DFT results

PBEsol ΔSCF on HSE06 geometries gives an added Cl atom (bonded to 3 In at 2.57 to 2.67 Å; 1.5 Å into the amorphous InGaZnO4 from the interface) at an O vacancy with added Cl (charge +1; 1.5 Å into the amorphous InGaZnO4 from the interface) in a stack of a-SiO2 on a-InGaZnO4 (remark: atoms' shifts narrowly missed their lab check; one small model of the interface) a core-level Cl 2p3/2 binding energy (from the valence band maximum of amorphous InGaZnO4, calibrated to one measured line) of 198.61 eV.
PBEsol ΔSCF on r2SCAN+rVV10 geometries predicts that a Cl atom (in Cl2MoO2; bonded to Mo; one of 2 alike) of reacted MoO2Cl2 (inserted into a surface Ge-Ge bond) on Ge(100)-(2×1):H with H–Ge–Ge–H dimers (coverage 0.78 per nm²) (remark: its lab check passed, but had no case like this; other products may be lower; less sure, as electrons probably drifted into a level that the hole pulls down) has a core-level Cl 2p3/2 binding energy (from the vacuum level of the adsorbate-free surface, calibrated to one measured line) of 202.89 eV.